First-principles data

DFT-r2SCAN predicts that MgRhGa₂ (Cmcm, #63) has an average atomic basin volume of magnesium from Bader analysis of 5.9 Å³, an average atomic basin volume of rhodium from Bader analysis of 22.1 Å³ and an average atomic basin volume of gallium from Bader analysis of 17.5 Å³. DFT-r2SCAN predicts that MgCoGe (P4/nmm, #129) has an average atomic basin volume of magnesium from Bader analysis of 6.2 Å³, an average atomic basin volume of cobalt from Bader analysis of 14.0 Å³ and an average atomic basin volume of germanium from Bader analysis of 25.3 Å³. DFT-r2SCAN predicts that RhPSe (P2₁3, #198) has an average atomic basin volume of rhodium from Bader analysis of 15.3 Å³, an average atomic basin volume of phosphorus from Bader analysis of 15.3 Å³ and an average atomic basin volume of selenium from Bader analysis of 18.8 Å³. r²SCAN+U predicts that K3CdMn2F9 (P-3m1) has an average atomic basin volume of potassium from Bader analysis of 19.9 Å³, an average atomic basin volume of cadmium from Bader analysis of 13.6 Å³, an average atomic basin volume of manganese from Bader analysis of 9.5 Å³ and an average atomic basin volume of fluorine from Bader analysis of 15.5 Å³.